{"formula": "Ge₂S₄F", "sg": "P2, No. 3", "xc": "r2SCAN+rVV10", "net spin moment [μB/atom]": 0.00}
{"formula": "GeSb", "sg": "P3̄m1, No. 164", "xc": "r2SCAN+rVV10", "net spin moment [μB/atom]": 0.00}
{"formula": "ScSi3N5", "sg": "Pnma", "xc": "r²SCAN", "net spin moment [μB/atom]": 0.00}
{"formula": "Nb₁₆CrAl₇C₈", "sg": "P6̄m2, No. 187", "xc": "GGA-PBEsol", "net spin moment [μB/atom]": 0.09}
{"formula": "breyite (CaSiO₃)", "sg": "P1̄, No. 2", "xc": "r²SCAN", "net spin moment [μB/atom]": 0.00}
{"formula": "Fe₂In₃GaO₉", "sg": "Cmcm, No. 63", "xc": "r2SCAN+U+rVV10", "net spin moment [μB/atom]": 0.00}
{"formula": "CrRuF₈", "sg": "P1̄, No. 2", "xc": "r2SCAN+U+rVV10", "net spin moment [μB/atom]": 0.00}
{"formula": "Na₂Ga₂Te₃", "sg": "R32, No. 155", "xc": "r2SCANh", "net spin moment [μB/atom]": 0.00}
{"formula": "YPdGe", "sg": "Imm2, No. 44", "xc": "r²SCAN", "net spin moment [μB/atom]": 0.00}
{"formula": "HfZrSe₂S₂", "sg": "P2/m, No. 10", "xc": "r2SCAN+rVV10", "net spin moment [μB/atom]": 0.00}
{"formula": "Ti₄MoNi₃", "sg": "Cmmm, No. 65", "xc": "r²SCAN", "remark": "the magnetic order is undecided", "net spin moment [μB/atom]": 0.00}
{"formula": "Li₂Zn₃P₂H₂", "sg": "P2₁, No. 4", "xc": "r²SCAN", "net spin moment [μB/atom]": 0.00}
{"formula": "Ca₂CoPd₂Si", "sg": "C2/m, No. 12", "xc": "GGA-PBEsol", "net spin moment [μB/atom]": 0.00}
{"formula": "CuTiSbS4", "sg": "P3m1", "xc": "r2SCAN+rVV10", "remark": "the magnetic order is undecided", "net spin moment [μB/atom]": 0.05}
{"formula": "NiSe", "sg": "P4₂/mmc, No. 131", "xc": "r²SCAN", "net spin moment [μB/atom]": 0.00}
{"formula": "Zr₂WO₇", "sg": "Pc, No. 7", "xc": "r2SCAN+rVV10", "net spin moment [μB/atom]": 0.00}
{"formula": "Rb₂PaCl₆", "sg": "Fm3̄m, No. 225", "xc": "HSEsol", "net spin moment [μB/atom]": 0.11}
{"formula": "InAlO₃", "sg": "R3c, No. 161", "xc": "HSE06", "net spin moment [μB/atom]": 0.00}
{"formula": "TiFe₂Ni₄Zn₂Al₃", "sg": "P3̄m1, No. 164", "xc": "GGA-PBEsol", "net spin moment [μB/atom]": 0.00}
{"formula": "NiP₂Se₇", "sg": "P2₁2₁2₁, No. 19", "xc": "r2SCAN+rVV10", "net spin moment [μB/atom]": 0.00}
{"formula": "Ta₂NiO₄Se₂", "sg": "Amm2, No. 38", "xc": "r2SCAN+rVV10", "net spin moment [μB/atom]": 0.00}
{"formula": "BaMn₃S₄", "sg": "Pma2, No. 28", "xc": "r²SCAN", "net spin moment [μB/atom]": 0.00}
{"formula": "MgW₂MoN₆", "sg": "P1, No. 1", "xc": "r²SCAN", "net spin moment [μB/atom]": 0.00}
{"formula": "Bi₂IrVTe₆", "sg": "P2₁/c, No. 14", "xc": "r2SCAN+rVV10", "net spin moment [μB/atom]": 0.00}
{"formula": "LaNi₆Cr₇O₁₈", "sg": "R3̄, No. 148", "xc": "HSE06", "net spin moment [μB/atom]": 0.00}
{"formula": "Cr25Ge3", "sg": "P-4m2", "xc": "r²SCAN", "net spin moment [μB/atom]": 0.07}
{"formula": "Zn5Fe5GaGeS16", "sg": "P1", "xc": "r²SCAN", "net spin moment [μB/atom]": 0.89}
{"formula": "Cu₃CdSbS₅", "sg": "Pnma, No. 62", "xc": "r2SCAN+rVV10", "net spin moment [μB/atom]": 0.00}
{"formula": "BiRh₃S₆", "sg": "P1̄, No. 2", "xc": "r2SCAN+rVV10", "net spin moment [μB/atom]": 0.00}
{"formula": "Sr₄Pt₅", "sg": "Cmce, No. 64", "xc": "r²SCAN", "net spin moment [μB/atom]": 0.00}
{"formula": "RhZrSbSe₅", "sg": "C2/m, No. 12", "xc": "r2SCAN+rVV10", "net spin moment [μB/atom]": 0.00}
{"formula": "Co₂Al₂S₅", "sg": "P2/c, No. 13", "xc": "r2SCAN+rVV10", "net spin moment [μB/atom]": 0.00}